The (001) surface of Y2PbTe4 in C2/m (13.6 Å film) was studied in GGA-PBEsol, where its VBM depth below vacuum equals 5.4 eV.

A (001)-oriented surface of orthorhombic rubidium manganese oxide (RbMnO4) in Pnma, orthorhombic (11.4 Å film) was studied in r²SCAN, where its VBM depth below vacuum equals 7.6 eV.

A (010)-oriented surface of monoclinic cadmium mercury sulfide (CdHg2S3) in Cc, monoclinic (12.4 Å film) was studied in GGA-PBEsol, where its VBM depth below vacuum equals 5.6 eV.

A (001)-oriented surface of orthorhombic barium magnesium oxide (BaMgO2) in Pnma, orthorhombic (6.0 Å film) was studied in vdW-DF, where its VBM depth below vacuum equals 4.4 eV.